Computed values

crystal  symmetry  case  measured  functional  remark  highest-frequency Γ mode without LO–TO splitting [1/cm]
Zn5HgSe6  C222  -  -  Stillinger-Weber (force field)  without LO-TO splitting  330
InAg2PdCo  P3m1  -  -  DFT (PBEsol)  without LO-TO splitting  216
CuSrN  P4_2/mmc  -  -  MACE-MPA-0 (machine-learned potential)  without LO-TO splitting  568
AlAsSiS  P3m1  -  -  r2SCAN+D3(BJ)  without LO-TO splitting  513
Fr2RbH3  I4/mmm  -3% biaxial strain in the (100) plane, other dimensions held  -  r2SCAN meta-GGA  without LO-TO splitting  690
Hf2PtS4Se2  P3m1  -  -  r2SCAN+D3(BJ)  without LO-TO splitting  331
Sn5Mg  P-62m  +0.75% uniaxial deformation along [0001]  -  r2SCAN meta-GGA  without LO-TO splitting  146
IrSbAs  P21/c  -  -  DFT (PBEsol)  without LO-TO splitting  296
RbICl2 (rubidium dichloroiodide)  R-3m  -  -  DFT-LDA  without LO-TO splitting  271
rhombohedral LaGaO3  R-3c  +2.4% biaxial strain in the (0001) plane  -  DFT (PBEsol)  without LO-TO splitting  651
ordered Cd0.4Zn0.6S  R3m  -  -  DFT (PBEsol)  without LO-TO splitting  338
BiInO2  P6_3/mmc  -3.6% (11-20) biaxial strain  -  DFT (PBEsol)  without LO-TO splitting  558
ordered ZnHf0.5Ti0.5O3  R3  -  -  SevenNet-l3i5+D3(BJ) (machine-learned potential)  without LO-TO splitting  748
In2TlCsI4  P2/m  -0.5% uniaxial deformation along [010]  -  DFT (PBEsol)  without LO-TO splitting  82
HgCd3Te4  Amm2  -  -  r2SCAN meta-GGA  without LO-TO splitting  143
Au2AlGaS4  I-4  -  -  r2SCAN meta-GGA  without LO-TO splitting  426
MgZr3  I4/mmm  -  -  DFT-LDA  without LO-TO splitting  275
InNb8  Fmmm  -  -  SevenNet-l3i5 (machine-learned potential)  without LO-TO splitting  185
Au2Nb3  I4/mmm  +3% [100] uniaxial strain, lateral dimensions fixed  -  r2SCAN meta-GGA  without LO-TO splitting  238
SrF2 (strontium fluoride)  P-62m  -  SrF2 (fluorite, Fm-3m): highest zone-centre phonon 383 cm⁻¹ (300 K)  r2SCAN meta-GGA  without LO-TO splitting  392
BiYNa2Te4  P2/m  +2% (100) biaxial strain  -  r2SCAN meta-GGA  without LO-TO splitting  169
Cu2LaCaAs2  P-3m1  in the CaLaPd2As2 lattice  -  DFT (PBEsol)  without LO-TO splitting  194
ordered Si0.5Ge0.125Sn0.375  Pmm2  -  -  HSE06 hybrid DFT  without LO-TO splitting  442
InZnRbBr6  P312  -  -  DFT (PBEsol)  without LO-TO splitting  194
GaAl2As3  I-4m2  -  -  DFT (PBEsol)  without LO-TO splitting  383
α-Zn2V2O7  C2/c  +0.75% shear strain between [010] and [100]  -  DFT (PBEsol)  without LO-TO splitting  964
SrAg2SnSi  I4mm  -  -  PET-OMAD-S (machine-learned potential)  without LO-TO splitting  293
PtSi (platinum silicide)  Pm-3m  -  -  HSE06 hybrid DFT  without LO-TO splitting  91
Ti3C2  P-3m1  -  -  r2SCAN meta-GGA  without LO-TO splitting  625
Cd5MgS2Te4  P3m1  at a pressure of 6 GPa  -  SevenNet-l3i5+D3(BJ) (machine-learned potential)  without LO-TO splitting  407
ordered Mg0.75Hg0.25S  P-43m  biaxially strained by +3% in the (110) plane, cell otherwise fixed  -  PBEsol+D4  without LO-TO splitting  318
Pd3ScMg2  P4/mmm  +1.5% uniaxial deformation along [110]  -  DFT (PBEsol)  without LO-TO splitting  313